DFT results

[HSE06 ΔSCF on r²SCAN+rVV10 geometries] α-cristobalite SiO2(101) with 4.9 single silanols per nm², Fe atom (in CHFeO2; bonded to 2 O, and to 2 O of the surface) of the adsorbed product of the step O-Fe(C5H5)* + HCOOH → O-Fe(O2CH)* + CpH (earlier: FeCp2 binds at O-H and loses Cp as CpH), coverage 0.61 per nm² (remark: not checked against measurements; the product may have lower forms; less sure, as electrons probably drifted into a level that the hole pulls down; about the mean of a spin-split line; functionals disagree widely; less sure for a transition metal in a compound): core-level Fe 2p3/2 binding-energy shift (relative to Fe bonded to 10 C in gaseous FeCp2) = 3.26 eV